Compound; Symmetry; Case; Functional; Remark; Result
Hf4N2AsTe; P-6m2; on the lattice of Hf4C2AsTe; r2SCAN; -; DOS near E_F (about ±0.2 eV) 0.402 states/eV per atom
Mg2ScSn; P4/mmm; +2.4% biaxial strain in the (001) plane, other dimensions held; r2SCAN; -; "DOS near E_F (about ±0.2 eV) 0.368 states/eV per atom; average band velocity magnitude at E_F 6.612 10⁵ m/s; strain energy per atom 11.88 meV per atom; average in-plane stress (tensile positive) 3.455 GPa"
Y2N; I4_1/amd; -; r2SCAN; -; DOS near E_F (about ±0.2 eV) 0.940 states/eV per atom
η-Ti3N2; R-3m; at a pressure of 5 GPa; r2SCAN; -; DOS near E_F (about ±0.2 eV) 0.395 states/eV per atom
Ta2PtCu3; R-3m; -; HISS; -; DOS near E_F (about ±0.2 eV) 0.547 states/eV per atom
Zr3IrRh2Zn3; P-62m; -; PBEsol; doubtful: the average over energy may be far from the value at the Fermi level itself, and can even change the other way; DOS near E_F (about ±0.2 eV) 0.779 states/eV per atom
Ge2SSe; I-42d; -; r2SCAN+rVV10; -; DOS near E_F (about ±0.2 eV) 0.350 states/eV per atom
Sn3Ge2C; I-4m2; uniaxial strain ∥ [001]: +2%; OFR2; -; DOS near E_F (about ±0.2 eV) 0.148 states/eV per atom
Ca2CdNSb; P4/mmm; -; optB86b-vdW; -; DOS near E_F (about ±0.2 eV) 0.116 states/eV per atom
TaW2Mo; Pm; -; MS-B86bl; -; "DOS near E_F (about ±0.2 eV) 0.373 states/eV per atom; average band velocity magnitude at E_F 7.688 10⁵ m/s"
Nb; Fddd; +1.5% (010) biaxial strain, out-of-plane dimension fixed; WC; -; "DOS near E_F (about ±0.2 eV) 1.144 states/eV per atom; average band velocity magnitude at E_F 5.416 10⁵ m/s"
Ga2Al2N3P; P3m1; -; HISS; -; DOS near E_F (about ±0.2 eV) 0.017 states/eV per atom
AgGeP; R3m; lattice fixed to that of NaGeP; LDA; -; "DOS near E_F (about ±0.2 eV) 0.320 states/eV per atom; average band velocity magnitude at E_F 5.944 10⁵ m/s"
H-phase Ti2AlN; -; sheared by +3.38% between the [0001] and [11-20] axes; r2SCAN+rVV10; -; "DOS near E_F (about ±0.2 eV) 0.442 states/eV per atom; strain energy per atom 6.606 meV per atom; shear stress τ 4.800 GPa"
Zn5Cu4; I4/mmm; at a pressure of 16 GPa; v2-sregTM; -; DOS near E_F (about ±0.2 eV) 0.206 states/eV per atom
CsZn4BiAs2; P4/mmm; at 1 GPa; mBEEF; -; DOS near E_F (about ±0.2 eV) 0.077 states/eV per atom
In3Sc2Au2Zn; P-4m2; -; OFR2; -; DOS near E_F (about ±0.2 eV) 0.419 states/eV per atom
ZrNi6Al; P4/mmm; -; r2SCAN+SOC; -; DOS near E_F (about ±0.2 eV) 0.713 states/eV per atom
VWNbRu; F-43m; -; r2SCAN; -; "DOS near E_F (about ±0.2 eV) 0.586 states/eV per atom; Voigt–Reuss–Hill shear modulus 116.9 GPa; modulus of elasticity (Hill average) 304.2 GPa; elastic tensor component C11 464.2 GPa; elastic tensor component C12 150.7 GPa; elastic tensor component C44 95.88 GPa"
ScTaB2; Amm2; -; PBEsol; -; "DOS near E_F (about ±0.2 eV) 0.470 states/eV per atom; average band velocity magnitude at E_F 4.013 10⁵ m/s; Voigt–Reuss–Hill shear modulus 176.2 GPa; modulus of elasticity (Hill average) 408.7 GPa; direction-averaged Drude plasma frequency 4.457 eV; orientation-averaged ρλ product 12.16 10⁻¹⁶ Ω m²"
PdAuNiSn2; P3m1; (10-10) in-plane biaxial strain of +0.5%; HSE06; -; "DOS near E_F (about ±0.2 eV) 0.270 states/eV per atom; strain energy per atom 0.491 meV per atom; average in-plane stress (tensile positive) 0.783 GPa"
TaTi2Mo5; I4/mmm; -; r2SCAN+SOC; -; DOS near E_F (about ±0.2 eV) 1.068 states/eV per atom
ordered LaCoGe0.5Si0.5; P4mm; -; r2SCAN; -; "DOS near E_F (about ±0.2 eV) 0.642 states/eV per atom; spin polarization ratio near the Fermi energy -5.25 %; maximum site-projected spin moment 0.740 Bohr magnetons"
ScTiRu; P-62m; -; r2SCAN; -; DOS near E_F (about ±0.2 eV) 1.117 states/eV per atom
RhPdAs; F-43m; -; PBEsol; -; "DOS near E_F (about ±0.2 eV) 0.606 states/eV per atom; average band velocity magnitude at E_F 4.164 10⁵ m/s; Voigt–Reuss–Hill shear modulus 26.15 GPa; modulus of elasticity (Hill average) 74.96 GPa; elastic tensor component C11 199.6 GPa; elastic tensor component C12 182.3 GPa"
RuCoGa2; P4/mmm; -; r2SCAN; -; "DOS near E_F (about ±0.2 eV) 0.371 states/eV per atom; average band velocity magnitude at E_F 5.735 10⁵ m/s; direction-averaged Drude plasma frequency 5.450 eV; unscreened plasma energy in the basal plane 5.507 eV; ħω_p,c 5.333 eV; orientation-averaged ρλ product 11.08 10⁻¹⁶ Ω m²"
CoPt8; I4/mmm; -; PBEsol+SOC; -; "DOS near E_F (about ±0.2 eV) 1.394 states/eV per atom; maximum site-projected spin moment 1.998 Bohr magnetons; maximum absolute local orbital moment 0.043 Bohr magnetons"
Rh2AgSn; Fm-3m; -; r2SCAN-L; -; "DOS near E_F (about ±0.2 eV) 0.415 states/eV per atom; average band velocity magnitude at E_F 5.052 10⁵ m/s"
Sr2GaGe; Amm2; -; PBEsol; -; "DOS near E_F (about ±0.2 eV) 0.421 states/eV per atom; average band velocity magnitude at E_F 3.234 10⁵ m/s; Voigt–Reuss–Hill shear modulus 27.20 GPa; modulus of elasticity (Hill average) 65.77 GPa; direction-averaged Drude plasma frequency 2.094 eV; orientation-averaged ρλ product 41.13 10⁻¹⁶ Ω m²"
ordered YIn1.5Al1.5; Pmmm; -; HSE06; doubtful: the k-mesh, or the interpolation on it, may be too coarse; DOS near E_F (about ±0.2 eV) 0.378 states/eV per atom
Ba; Im-3m; -; HSEsol; -; "DOS near E_F (about ±0.2 eV) 1.055 states/eV per atom; average band velocity magnitude at E_F 4.448 10⁵ m/s"
La3ZnCd2; P4/mmm; on the lattice of La3ZnIn2; LDA; -; DOS near E_F (about ±0.2 eV) 1.011 states/eV per atom